Q: What does B3LYP-D4/C-PCM with 12 explicit outer waters give for [Ir(NO$_3$)(H$_2$O)$_5$]²⁺(aq) (octahedral, singlet, ligand bound by 1 O; ligand, in any protonation state: nitrate)?
A: The mean bond length from Ir to the ligand's O is 2.046 Å, the mean bond length from Ir to water is 2.063 Å, the number of hydrogen bonds donated to the outer waters is 9 and the number of hydrogen bonds accepted from the outer waters is 3.